Calculated properties

Cu at the Σ3 (112) symmetric tilt boundary with a [1-10] tilt axis in fcc iridium (substituting for Ir, 2.76 solute atoms per nm²) was studied in PBEsol+SOC + Landauer transport (remark: the same calculation in r2SCAN missed its lab check on pure metals' clean boundaries; may not be converged), where its solute contribution to the specific grain boundary resistance equals 0.172 fΩ m², its area-normalized resistance equals 0.774 fΩ m², its mean electron reflectivity equals 59.5 % and its area-normalised Landauer conductance, G/A equals 0.7690 ×10¹⁵ S/m².

[Al(C3H2O4)(H2O)4]⁺ in aqueous solution (octahedral, singlet, ligand bound by 2 carboxyl O; ligand, in any protonation state: malonate) was studied in ωB97M-V/SMD//B3LYP-D4 with no outer waters, where its intrinsic atomic orbital (IAO) charge of the Al atom equals 1.51 e, its intrinsic atomic orbital charge on the malonate ligand equals -1.38 e, its IAO group charge averaged over the water ligands equals 0.22 e and its maximum hydrogen IAO charge equals 0.456 e.